Calculated properties

transition-state theory on r2SCAN+rVV10 run on SiO2(101) surface (α-cristobalite) bearing 4.9 OH/nm² as single silanols, reaction O-SiH2(NHtBu)* + NH3 → O-SiH2(NH2)* + tBuNH2 (co-reactant's ligand exchange; following O-H* + SiH2(NHtBu)2 → O-SiH2(NHtBu)* + tBuNH2; the grafted Si is bonded to one O of the surface), slab model with a 1.63 nm² lateral cell (remark: this method missed its lab check on barriers; a higher saddle may lie on the way; a lower path may exist; the products lie above the transition state) finished: common logarithm of the barrier-crossing frequency per free site, in s⁻¹, from the gas at 1 Torr and 100 °C = -1.7, common logarithm of the barrier-crossing frequency per free site, in s⁻¹, from the gas at 1 Torr and 200 °C = -1.1, common logarithm of the barrier-crossing frequency per free site, in s⁻¹, from the gas at 1 Torr and 300 °C = -0.7, common logarithm of the barrier-crossing frequency per free site, in s⁻¹, from the gas at 1 Torr and 400 °C = -0.5, base-10 logarithm of the rate constant (s⁻¹) at 100 °C, with the adsorbed state as the initial state = 0.6, base-10 logarithm of the rate constant (s⁻¹) at 200 °C, with the adsorbed state as the initial state = 2.9
rev-vdW-DF2 run on Ni(111) with adsorbed cyclo-CH2CH2CH2CH2CH2CH finished: Bader charge on the adsorbate (net) = -0.11 e, ΔΦ (after minus before adsorption) at one adsorbate per 0.85 nm² = -0.89 eV, highest harmonic wavenumber of the adsorbate = 2962 cm^-1